{"formula": "Mn₂CoAl", "sg": "F4̄3m", "case": "biaxially strained by +1.5% in the (110) plane", "xc": "GGA-PBEsol", "remark": "doubtful", "largest atomic spin magnetic moment [Bohr magnetons]": 2.501, "E_strained − E_unstrained [meV per atom]": 6.033, "mean in-plane stress σ_∥ (positive = tensile) [GPa]": 5.662}
{"formula": "IrCu4Al5", "sg": "C2/m", "xc": "MACE-MPA-0 (machine-learned potential)", "bulk modulus B_0 [GPa]": 132}
{"formula": "Ni₄Au₂Ag₃", "sg": "C2/m", "case": "cell parameters taken from Pd₄Au₂Ag₃", "xc": "r²SCAN", "magnetization M [Bohr magnetons per atom]": 0.3}
{"formula": "SrCuAsF", "sg": "P4/nmm", "xc": "r2SCAN+D3(BJ)-ATM", "D(E) averaged from about 0.2 eV below to about 0.2 eV above E_F [states/eV per atom]": 0.352}